DFT results

the aqueous cleavage of the Hf-O bond of Hf(OH)3-OY(OH)2(H2O) (a cluster model of doped or mixed HfO2) by HCl, 3 further explicit waters, etchant at 1 mol/L, its parts already together, a path on which the metal first binds the new group by ωB97M-V/SMD//B3LYP-D4 (remark: this method missed its lab check; the metal has fewer neighbors than in many solids, so may react far more easily than its film; the metal may hold too few waters; ωB97M-V's barriers on metals are below measured ones; forms with a further bridge, which can be much lower, were left out) => ΔE‡_elec(gas) contribution to ΔG‡ (25 °C) 85.8 kJ/mol, continuum solvation contribution to ΔG‡ at 25 °C -15.2 kJ/mol, vibrational zero-point term in the activation Gibbs energy at T = 25 °C -3.3 kJ/mol, finite-temperature enthalpy correction to the Gibbs free energy barrier (without ZPVE) at 25 °C 0.6 kJ/mol, entropic barrier −TΔS‡ at 25 °C -3.5 kJ/mol
amorphous Ga-Zn-O with Ga:Zn = 1:2, Zn atom (bonded to 4 O; 2.09 Å from the defect) at an O vacancy (charge +2; the missing O was bonded to 2 Ga and 2 Zn; nearest metals Zn at 2.1 Å, Ga at 2.2 Å, Ga at 2.5 Å, Zn at 2.6 Å and Zn at 3.1 Å) by LAK on r2SCAN geometries (remark: such values missed their lab check; a learned potential made the glass; includes a lasting rearrangement of the glass; the sign means little, as η is near 1) => nuclear quadrupole coupling constant C_Q of ⁶⁷Zn -17.3 MHz
Cl-doped Zn2SnO4 (P4122), 6.25% Cl_O, 3.1×10²¹ cm⁻³, periodic array of neutral dopants, site beside 3 Zn and 1 Sn, at the undoped r2SCAN lattice, no spin-orbit coupling by r²SCAN (remark: not checked against measurements) => host-core-aligned shift of the valence band maximum (VBM) with doping -0.092 eV, valence-band-edge spectral weight after doping 85 %, proportion of the VBM wavefunction residing on Cl 1.4 %, EC(doped) − EC(undoped) with the host cores aligned -0.045 eV, Bloch character retained by the conduction band edge 95 %, Cl contribution to the conduction band minimum 2.7 %
bulk ScF3 (space group Pm-3m), etch reaction ScF3(s) + Htfac(g) → ScF2(tfac)(g) + HF(g) (tfac = trifluoroacetylacetonate) by r2SCAN+rVV10 => net reaction energy per atom removed 2.94 eV
second intermediate in the aqueous cleavage of the Si-O bond of SiF3-OHf(OH)3 (a cluster model of a silicate of Hf) by F⁻, 3 further explicit waters, etchant at 1 mol/L, associative path; at this point: adduct by ωB97M-V/SMD//B3LYP-D4 => WBI of the Si–O bond to the leaving group 0.68, IAO net charge q(Si) of the central atom 2.05 e, IAO charge on the leaving O -0.86 e
Au/W(110) (single adatom, 1.5% biaxial compression) by r2SCAN+rVV10 (remark: not checked against measurements) => adatom migration barrier for hopping in the most favorable direction 0.262 eV
hydroxylated monoclinic HfO2(001), with 7.6 bridging OH per nm², surface O atom (bonded to H and 2 Hf, and to Ta of the adsorbate; 0.1 Å above the adsorbate-free surface's top heavy atom) beside the adsorbed product of the step O-H* + Ta(NtBu)(NEt2)3 → O-Ta(NtBu)(NEt2)2* + HNEt2, coverage 0.95 per nm² by r2SCAN ΔSCF on r2SCAN+rVV10 geometries (remark: its lab check passed, but had no case like this; the product may have lower forms) => binding energy Eb of the oxygen 1s level with respect to the vacuum level of the surface without adsorbates (calibrated to one measured line) 537.27 eV, O 1s chemical shift referenced to the substrate's own O 1s line 1.97 eV, O 1s CLS in the initial-state approximation, relative to the substrate peak 1.13 eV, relaxation contribution to the O 1s chemical shift with respect to the substrate peak 0.84 eV
SiO2 film on the Si(111) substrate, Si atom (bonded to 4 O at 1.59 to 1.65 Å; 4.0 Å from the defect's centre; 2.2 Å into the amorphous SiO2 from the interface) at an O dangling bond (backed by one Si) (charge +1; 4.2 Å into the amorphous SiO2 from the interface) in a stack by HSE06 ΔSCF (remark: atoms' shifts narrowly missed their lab check; one small model of the interface; atoms move off their sites; the defect has rebonded away from its first site; the frozen core made Si's shifts 12% too large in test molecules; includes this model's interface dipole; not converged with the cell's size) => ΔBE(Si 2p) vs. the interior mean of defect-free Si 4.00 eV